DFT results

AlN, Sb_{N} defect, charge +3, spin 3/2, about C3v symmetry, nucleus: N with 4 Al at 1.87 to 1.93 Å, 2.93 Å from the atom with the most spin, mean of 3 alike / DD-PBE0 on HSE06 geometries (remark: the ground state is unsure) / ¹⁴N isotropic hyperfine coupling constant 6.40 MHz / dipolar hyperfine coupling T of ¹⁴N (A∥ = A_iso + 2T) 2.41 MHz / ¹⁴N quadrupole coupling constant e²qQ/h -0.49 MHz / N↑ − N↓ in the atom's Voronoi cell 0.138 electrons